{"compound": "initially bare Si(100), with buckled dimers (p(2×2)), after adding 13.5 F per nm²", "system": "one impact of a neutral 75 eV Ar atom, incident along the normal, aimed at a point 0.1 Å from the middle of the widest gap between the top atoms, on a line that passes 1.44 Å from F 0.5 Å below the top and 0.89 Å from Si 3.5 Å below the top, slab at 0 K, depths below the host's highest atom, negative above it", "method": "r2SCAN molecular dynamics", "remark": "one trajectory, not a mean", "rise in potential energy 511.3 fs into the simulation [eV]": 14.37}
{"compound": "hydroxylated monoclinic HfO2(-111), with 2.3 terminal OH, 2.3 bridging OH and 2.3 H2O per nm²", "system": "recoil ejection of Hf from the surface, kick along the outward normal to the Hf atom, which has 6 Hf-O bonds to the surface and lies 2.31 Å below the highest atom, 1.31 nm² cell at 0 K, one trajectory after a recoil of 20.85 eV", "method": "r2SCAN molecular dynamics", "remark": "may be off, as the trajectory didn't conserve energy well", "rise in potential energy 11.8 fs into the simulation [eV]": 2.10, "rise in potential energy 23.8 fs into the simulation [eV]": 5.05, "rise in potential energy 35.8 fs into the simulation [eV]": 7.38, "rise in potential energy 52.3 fs into the simulation [eV]": 9.51, "rise in potential energy 70.3 fs into the simulation [eV]": 11.53, "rise in potential energy 94.3 fs into the simulation [eV]": 12.48}